First-principles data

Compound	System	Theory	Remark	Migration volume (positive if pressure raises the barrier) [Å³]	Slope of the migration barrier with tensile biaxial strain in the (111) plane (minimum over orientations) [meV/%]	Slope of the migration barrier with tensile biaxial strain in the (111) plane (maximum over orientations) [meV/%]	Slope of the migration barrier with tensile strain under uniaxial stress along [100] (minimum over orientations) [meV/%]	Slope of the migration barrier with tensile strain under uniaxial stress along [100] (maximum over orientations) [meV/%]
Ag	diffusion of the Sn_{Ag}-V_{Ag} complex, path: the lowest for long-range travel	RPBE	a rival form or path lies close; the same calculation in PBEsol missed its lab check	3.9	-23	-18	-47	19